DFT results

Compound  System  Theory  Remark  Carbon–hydrogen bond length [Å]  C–C bond length [Å]  Carbon–lanthanum bond length [Å]  Height along the surface normal, measured from the adsorbate-free slab's topmost heavy atom [Å]
silanol-terminated SiO₂ (α-cristobalite, (101) face) with 4.9 single ≡Si–OH sites per nm²  C atom (in C10H12HfLaO3; bonded to H, 2 C and La; one of 10 alike) of the adsorbed product of the step Hf-O-H* + LaCp3 → Hf-O-La(C5H5)2* + CpH (earlier: HfCl4 binds at O-H and loses Cl as HCl, then H2O replaces the grafted group's Cl with OH, releasing HCl (three times)), areal coverage of 0.61 per square nanometer  r2SCAN+rVV10  the product may have lower forms  1.08  1.42  2.81  1.9